Calculated properties

Cd5S2Se3 (No. 166) was studied in HISS+SOC, where its calculated VBM–CBM gap equals 0.7 eV.
In3GaP2Sb2 (No. 160) (+1.2% biaxial strain in the (0001) plane) was studied in DFT-PBEsol, where its mean atomic volume equals 29 A^3/atom.